Computed values

amorphous InGaZnO4 of low density (5.24 g/cm³), O atom (bonded to 3 In and 1 Zn; 2.92 Å from the defect) at interstitial H (charge -1; as H on metal; nearest metals Ga at 1.6 Å, Zn at 1.8 Å, Ga at 3.0 Å, Zn at 3.2 Å and Ga at 3.3 Å) | r2SCAN (remark: not checked against measurements; a learned potential made the glass; usually not the lowest form at this charge; without the cell's charged background, about 0.2 eV higher per unit of positive charge; with the core hole its sign may differ) | O 1s binding energy shift without final-state effects, relative to the O average in the defect-free film: -0.13 eV | initial-state contribution to the O 1s binding energy shift, referenced to the same atom with no defect present: 0.03 eV
amorphous indium zinc oxide with an atomic In:Zn ratio of 1:3, O atom (bonded to 1 In and 3 Zn; 3.75 Å from the defect) at interstitial H (charge -1; as a hydroxyl; nearest metals Zn at 2.4 Å, In at 2.5 Å, Zn at 2.6 Å, In at 2.6 Å and Zn at 2.8 Å) | r2SCAN (remark: not checked against measurements; a learned potential made the glass; metals trap two of the electrons, and in HSE06 such forms are almost never as stable as charge +1; includes a lasting rearrangement of the glass; without the cell's charged background, about 0.2 eV higher per unit of positive charge; with the core hole its sign may differ) | O 1s binding energy shift without final-state effects, relative to the O average in the defect-free film: -0.18 eV | initial-state contribution to the O 1s binding energy shift, referenced to the same atom with no defect present: -0.20 eV
amorphous In-Ga-Zn-O (In:Ga:Zn = 1:1:2), O atom (bonded to 2 In and 1 Ga; 3.74 Å from the defect) at interstitial H (charge -1; as H on metal; nearest metals Zn at 1.7 Å, Zn at 1.8 Å, Ga at 2.2 Å, Zn at 2.9 Å and Zn at 3.1 Å) | r2SCAN (remark: not checked against measurements; a learned potential made the glass; usually not the lowest form at this charge; includes a lasting rearrangement of the glass; without the cell's charged background, about 0.2 eV higher per unit of positive charge; with the core hole its sign may differ) | O 1s binding energy shift without final-state effects, relative to the O average in the defect-free film: 0.20 eV | initial-state contribution to the O 1s binding energy shift, referenced to the same atom with no defect present: -0.03 eV
amorphous In-Ga-Zn-O (In:Ga:Zn = 2:1:1), O atom (bonded to 4 In; 3.47 Å from the defect) at an O vacancy holding one H (charge +1; as H on metal; the missing O was bonded to 3 In and 1 Zn; nearest metals Zn at 1.9 Å, In at 2.2 Å, In at 2.4 Å, In at 2.6 Å and In at 3.5 Å) | r2SCAN (remark: not checked against measurements; a learned potential made the glass; without the cell's charged background, about 0.2 eV higher per unit of positive charge; with the core hole its sign may differ) | O 1s binding energy shift without final-state effects, relative to the O average in the defect-free film: -0.13 eV | initial-state contribution to the O 1s binding energy shift, referenced to the same atom with no defect present: 0.06 eV
amorphous In-Ga-Zn oxide (In:Ga:Zn = 1:1:4), O atom (bonded to 2 In and 1 Ga; 3.36 Å from the defect) at an O vacancy holding one H (charge -1; as H on metal; the missing O was bonded to 4 Zn; nearest metals Zn at 1.5 Å, Zn at 1.7 Å, In at 2.1 Å, Zn at 2.7 Å and Zn at 3.3 Å) | r2SCAN (remark: not checked against measurements; a learned potential made the glass; it may ionize in a larger cell; metals trap two of the electrons, and in HSE06 such forms are almost never as stable as charge +1; without the cell's charged background, about 0.2 eV higher per unit of positive charge; with the core hole its sign may differ) | O 1s binding energy shift without final-state effects, relative to the O average in the defect-free film: -0.32 eV | initial-state contribution to the O 1s binding energy shift, referenced to the same atom with no defect present: 0.01 eV
amorphous gallium zinc oxide with an atomic Ga:Zn ratio of 1:1, O atom (bonded to 1 Ga and 3 Zn; 2.96 Å from the defect) at an O vacancy (charge +2; the missing O was bonded to 1 Ga and 3 Zn; nearest metals Ga at 2.1 Å, Zn at 2.2 Å, Zn at 2.2 Å, Zn at 2.2 Å and Ga at 3.0 Å) | r2SCAN (remark: not checked against measurements; a learned potential made the glass; includes a lasting rearrangement of the glass; without the cell's charged background, about 0.2 eV higher per unit of positive charge; with the core hole its sign may differ) | O 1s binding energy shift without final-state effects, relative to the O average in the defect-free film: 0.65 eV | initial-state contribution to the O 1s binding energy shift, referenced to the same atom with no defect present: 0.26 eV
amorphous In-Ga-Zn oxide (In:Ga:Zn = 5:1:3), O atom (bonded to 2 In and 2 Zn; 3.89 Å from the defect) at interstitial H (charge +1; as a hydroxyl; nearest metals Zn at 2.6 Å, In at 2.8 Å, Zn at 2.8 Å, In at 2.9 Å and Ga at 3.0 Å) | r2SCAN (remark: not checked against measurements; a learned potential made the glass; includes a lasting rearrangement of the glass; without the cell's charged background, about 0.2 eV higher per unit of positive charge; with the core hole its sign may differ) | O 1s binding energy shift without final-state effects, relative to the O average in the defect-free film: -0.64 eV | initial-state contribution to the O 1s binding energy shift, referenced to the same atom with no defect present: 0.07 eV
amorphous In-Ga-Zn oxide (In:Ga:Zn = 1:3:6), O atom (neighbours Ga at 1.86 Å (which has 4 O), Zn at 1.96 Å (4 O), In at 2.15 Å (6 O); 2.49 Å from the defect) at an O vacancy (charge +2; the missing O was bonded to 1 Ga and 3 Zn; nearest metals Zn at 2.1 Å, Ga at 2.3 Å, Zn at 2.5 Å, Zn at 2.6 Å and Zn at 3.1 Å) | r2SCAN (remark: not checked against measurements; a learned potential made the glass; includes a lasting rearrangement of the glass; without the cell's charged background, about 0.2 eV higher per unit of positive charge; with the core hole its sign may differ) | O 1s binding energy shift without final-state effects, relative to the O average in the defect-free film: -0.38 eV | initial-state contribution to the O 1s binding energy shift, referenced to the same atom with no defect present: -0.49 eV